DFT results

compound  case  theory  remark  number of contacts from film Zr to electrode Pd, normalized by interface area [per nm²]  shortest contact distance between film Zr and electrode Pd atoms [Å]  average contact length d$_{avg}$ from zirconium in the film to palladium in the electrode [Å]
shorted capacitor of polar (Pca21) Hf0.5Zr0.5O2 (001) on Ti-ended TiN(111) and under Pd(111)  8 cation planes thick, ordered alloy, rock-salt TiN and fcc Pd strained to fit the film, abrupt single-domain model, polarization counted from cubic fluorite, polarized away from the top interface, at the interface that the polarization points away from  r²SCAN+rVV10  not checked against measurements; the top electrode is strained by up to 5.4%; the film became distorted at an interface  11.4  3.06  3.32